Calculated properties

GaTaO4 (I41md), (110) surface, 11.6 Å film
functional: hybrid DFT (HSE06)
avg. NN distance rNN: 1.904 Å
separation of the film's two opposite outermost atomic planes: 11.27 Å
minimum interatomic distance: 1.838 Å

monoclinic ZnPt3Ti2(100) surface (C2/m, no. 12), 12.3-Å-thick slab
functional: DFT (r2SCAN)
avg. NN distance rNN: 2.612 Å
separation of the film's two opposite outermost atomic planes: 10.86 Å
minimum interatomic distance: 2.486 Å

trigonal indium(I) selenide (In2Se) (P-3m1, no. 164), (0001) surface, 11.1-Å-thick slab
functional: DFT (r2SCAN)
avg. NN distance rNN: 2.951 Å
separation of the film's two opposite outermost atomic planes: 9.019 Å
minimum interatomic distance: 2.929 Å

V3AsN (Cmcm), (110) surface, 5.9 Å film
functional: DFT (r2SCAN)
avg. NN distance rNN: 1.997 Å
separation of the film's two opposite outermost atomic planes: 5.290 Å
minimum interatomic distance: 1.846 Å

RbNaZnS2 (C2/c), (100) surface, 10.1 Å film
functional: hybrid DFT (HSE06)
avg. NN distance rNN: 2.574 Å
separation of the film's two opposite outermost atomic planes: 9.029 Å
minimum interatomic distance: 2.295 Å

V3C (Pmmn), (100) surface, 6.2 Å film
functional: DFT (r2SCAN)
avg. NN distance rNN: 1.991 Å
separation of the film's two opposite outermost atomic planes: 4.518 Å
minimum interatomic distance: 1.955 Å

orthorhombic Au5Pt(010) surface (Cmmm, no. 65), 6.0-Å-thick slab
functional: DFT (r2SCAN)
avg. NN distance rNN: 2.831 Å
separation of the film's two opposite outermost atomic planes: 3.917 Å
minimum interatomic distance: 2.830 Å

Hf5NbFe4 (P4/mmm), (101) surface, 9.2 Å film
functional: DFT-PBEsol
remark: doubtful
avg. NN distance rNN: 2.613 Å
separation of the film's two opposite outermost atomic planes: 8.453 Å

tetragonal Mo2Ta5(001) surface (I4/mmm, no. 139), 11.4-Å-thick slab
functional: DFT (r2SCAN)
avg. NN distance rNN: 2.788 Å
separation of the film's two opposite outermost atomic planes: 9.623 Å
minimum interatomic distance: 2.775 Å

rhombohedral LaNaSe2(10-10) surface (R-3m, no. 166), 12.5-Å-thick slab
functional: hybrid DFT (HSE06)
avg. NN distance rNN: 2.862 Å
separation of the film's two opposite outermost atomic planes: 11.35 Å
minimum interatomic distance: 2.690 Å

inverse Heusler CoMn2Sb(110) surface, 6.3-Å-thick slab
functional: DFT-PBEsol
remark: doubtful
avg. NN distance rNN: 2.502 Å
separation of the film's two opposite outermost atomic planes: 4.788 Å
minimum interatomic distance: 2.425 Å

rhombohedral Ni7Ti6(10-11) surface (R-3m, no. 166), 12.1-Å-thick slab
functional: DFT (r2SCAN)
avg. NN distance rNN: 2.453 Å
separation of the film's two opposite outermost atomic planes: 11.48 Å
minimum interatomic distance: 2.341 Å